Calculated properties

| Formula | System | Method | Remark | Result |
|---|---|---|---|---|
| C₂H₄* → CH₂CH* + H* on Rh(111) precovered with 4.0 CH/nm² | surface cell area 1.01 nm² | harmonic transition-state theory on RPBE//rev-vdW-DF2 | - | log10 of the forward rate constant in s⁻¹ (200 °C) 8.7; log10 of the forward rate constant in s⁻¹ (300 °C) 9.3; log10 of the forward rate constant in s⁻¹ (400 °C) 9.7; log10 of the backward rate constant in s⁻¹ (300 °C, per site at unit coverages) 9.4 |
| CH₃C(CH₂)C(C)CH₂* → CH₂C(C)C(CH₂)CH₂* + H* on Ru(101̄5) | - | harmonic transition-state theory on r2SCAN+rVV10//rev-vdW-DF2 | the same calculation in rev-vdW-DF2 missed its lab check on barriers | log10 of the forward rate constant in s⁻¹ (200 °C) 6.4; log10 of the forward rate constant in s⁻¹ (300 °C) 7.5; log10 of the forward rate constant in s⁻¹ (400 °C) 8.3; log10 of the backward rate constant in s⁻¹ (300 °C, per site at unit coverages) 5.4 |
| *CHOH → *HCO + *H on the Al/Rh-terminated RhAl(110) facet | - | harmonic transition-state theory on r2SCAN+rVV10//rev-vdW-DF2 | the same calculation in rev-vdW-DF2 missed its lab check on barriers | log10 of the forward rate constant in s⁻¹ (200 °C) 10.5; log10 of the forward rate constant in s⁻¹ (300 °C) 10.9; log10 of the forward rate constant in s⁻¹ (400 °C) 11.2; log10 of the backward rate constant in s⁻¹ (300 °C, per site at unit coverages) 2.9 |
| the reaction Si3H8* → SiH3SiH2* + SiH3* on Ni/Si-terminated NiSi(111) precovered with 2.6 Si per nm² | 1.16 nm² cell | harmonic transition-state theory on optB88-vdW//rev-vdW-DF2 | the same calculation in rev-vdW-DF2 missed its lab check on clean surfaces' barriers; DFT didn't follow the whole path | log10 of the forward rate constant in s⁻¹ (200 °C) 3.0; log10 of the forward rate constant in s⁻¹ (300 °C) 4.3; log10 of the forward rate constant in s⁻¹ (400 °C) 5.2; log10 of the backward rate constant in s⁻¹ (300 °C, per site at unit coverages) -3.6; log10 of the reaction probability per collision from the gas (300 °C) -6.8 |
| reaction C2H6* → 2 CH3* on Mo/N-terminated β-Mo2N(001) | - | harmonic transition-state theory on rev-vdW-DF2 | this method missed its lab check on barriers | log10 of the forward rate constant in s⁻¹ (200 °C) -11.2; log10 of the forward rate constant in s⁻¹ (300 °C) -7.2; log10 of the forward rate constant in s⁻¹ (400 °C) -4.3; log10 of the backward rate constant in s⁻¹ (300 °C, per site at unit coverages) -7.5; log10 of the reaction probability per collision from the gas (300 °C) -19.2 |
| *AlH₂Cl → *AlH₂ + *Cl on the Al/Ni-terminated NiAl(110) facet | - | harmonic transition-state theory on r2SCAN+rVV10//rev-vdW-DF2 | the same calculation in rev-vdW-DF2 missed its lab check on barriers; no saddle was found on the path | log10 of the forward rate constant in s⁻¹ (200 °C) 8.4; log10 of the forward rate constant in s⁻¹ (300 °C) 9.4; log10 of the forward rate constant in s⁻¹ (400 °C) 10.1; log10 of the backward rate constant in s⁻¹ (300 °C, per site at unit coverages) 13.1; log10 of the reaction probability per collision from the gas (300 °C) 0.0 |
| Ir(CH₃C(O)CC(CH₃)O)(acac) dissociation to Ir(acac) + CH₃C(O)CC(CH₃)O (all species adsorbed on Ir(111)) | acac: acetylacetonate | harmonic transition-state theory on optB88-vdW//rev-vdW-DF2 | the same calculation in rev-vdW-DF2 missed its lab check on barriers | log10 of the forward rate constant in s⁻¹ (200 °C) 4.7; log10 of the forward rate constant in s⁻¹ (300 °C) 6.5; log10 of the forward rate constant in s⁻¹ (400 °C) 7.7; log10 of the backward rate constant in s⁻¹ (300 °C, per site at unit coverages) 6.7 |
| fragmentation of surface-bound SiBr₂CH₃ into surface-bound CH₃ and SiBr₂ on the Si-terminated (021) plane of C49-type TiSi₂ (a shortest, b longest) | - | harmonic transition-state theory on r2SCAN+rVV10//rev-vdW-DF2 | the same calculation in rev-vdW-DF2 missed its lab check on barriers; a lower path, on which other bonds change too, may exist | log10 of the forward rate constant in s⁻¹ (200 °C) -3.8; log10 of the forward rate constant in s⁻¹ (300 °C) -0.9; log10 of the forward rate constant in s⁻¹ (400 °C) 1.1; log10 of the backward rate constant in s⁻¹ (300 °C, per site at unit coverages) -4.1 |
| splitting of Mo(C₆H₆)(CO)₂* into co-products Mo(C₆H₆)(CO)* and CO* on the (110) face of molybdenum | - | harmonic transition-state theory on r2SCAN+rVV10//rev-vdW-DF2 | the same calculation in rev-vdW-DF2 missed its lab check on barriers; the saddle has no imaginary mode on a rigid slab; the barrier may be too low, as DFT didn't follow the whole path | log10 of the forward rate constant in s⁻¹ (200 °C) 6.3; log10 of the forward rate constant in s⁻¹ (300 °C) 7.5; log10 of the forward rate constant in s⁻¹ (400 °C) 8.3 |
| the reaction Ni(tmeda)Cl2* → NiCl2* + tmeda* on Si-terminated NiSi2(111) | tmeda: tetramethylethylenediamine | harmonic transition-state theory on rev-vdW-DF2 | this method missed its lab check on barriers; the path may rise further; a lower path, on which other bonds change too, may exist; it probably has a faster way to split; only an estimate, as no saddle converged | log10 of the forward rate constant in s⁻¹ (200 °C) 4.2; log10 of the forward rate constant in s⁻¹ (300 °C) 5.5; log10 of the forward rate constant in s⁻¹ (400 °C) 6.5; log10 of the backward rate constant in s⁻¹ (300 °C, per site at unit coverages) -3.6; log10 of the reaction probability per collision from the gas (300 °C) 0.0 |
| O₂* → 2 O* on Si-terminated IrSi(011) (b < a < c setting) | - | harmonic transition-state theory on optB88-vdW//rev-vdW-DF2 | the same calculation in rev-vdW-DF2 missed its lab check on barriers; it probably has a faster way to split | log10 of the forward rate constant in s⁻¹ (200 °C) 13.0; log10 of the forward rate constant in s⁻¹ (300 °C) 13.1; log10 of the forward rate constant in s⁻¹ (400 °C) 13.1; log10 of the backward rate constant in s⁻¹ (300 °C, per site at unit coverages) -6.7; log10 of the reaction probability per collision from the gas (300 °C) 0.0 |
| the reaction AlH(CH3)Cl* → AlHCl* + CH3* on Al-terminated Al3Ta(110) | - | harmonic transition-state theory on rev-vdW-DF2 | this method missed its lab check on barriers | log10 of the forward rate constant in s⁻¹ (200 °C) 4.7; log10 of the forward rate constant in s⁻¹ (300 °C) 6.1; log10 of the forward rate constant in s⁻¹ (400 °C) 7.1; log10 of the backward rate constant in s⁻¹ (300 °C, per site at unit coverages) 11.4; log10 of the reaction probability per collision from the gas (300 °C) 0.0 |
| surface decomposition of SiBrCH₃* to SiCH₃* + Br* on the Si termination of TaSi₂(101̄2) | - | harmonic transition-state theory on optB88-vdW//rev-vdW-DF2 | the same calculation in rev-vdW-DF2 missed its lab check on barriers | log10 of the forward rate constant in s⁻¹ (200 °C) 10.7; log10 of the forward rate constant in s⁻¹ (300 °C) 11.0; log10 of the forward rate constant in s⁻¹ (400 °C) 11.3; log10 of the backward rate constant in s⁻¹ (300 °C, per site at unit coverages) 5.2 |
| the reaction RuF4* → RuF3* + F* on Al-terminated RuAl(100) precovered with 11.2 F per nm² | 1.07 nm² cell | harmonic transition-state theory on r2SCAN+rVV10//rev-vdW-DF2 | the same calculation in rev-vdW-DF2 missed its lab check on clean surfaces' barriers; the surface itself rearranges; the layer rearranges into a higher form than its reference, and a lower one may exist; may include the slab's own magnetism | log10 of the forward rate constant in s⁻¹ (200 °C) 4.7; log10 of the forward rate constant in s⁻¹ (300 °C) 6.4; log10 of the forward rate constant in s⁻¹ (400 °C) 7.6; log10 of the backward rate constant in s⁻¹ (300 °C, per site at unit coverages) 13.1 |
| loss of one Br atom from adsorbed SiBrI₃ to the surface, forming SiI₃* and Br*, on Si-terminated WSi₂(112) in the tetragonal phase | - | harmonic transition-state theory on RPBE//rev-vdW-DF2 | an adsorbate has partly split; the barrier may be far too high, as the path may not begin at the reactant's lowest pose; the saddle is mainly another motion than the bond's breaking; further bonds break past the saddle | log10 of the forward rate constant in s⁻¹ (200 °C) 3.0; log10 of the forward rate constant in s⁻¹ (300 °C) 4.6; log10 of the forward rate constant in s⁻¹ (400 °C) 5.7 |
| CHNH₂* → CNH₂* + H* on Cu(111) | - | harmonic transition-state theory on r2SCAN+rVV10//rev-vdW-DF2 | the same calculation in rev-vdW-DF2 missed its lab check on barriers | log10 of the forward rate constant in s⁻¹ (200 °C) 6.8; log10 of the forward rate constant in s⁻¹ (300 °C) 7.8; log10 of the forward rate constant in s⁻¹ (400 °C) 8.6; log10 of the backward rate constant in s⁻¹ (300 °C, per site at unit coverages) 7.1 |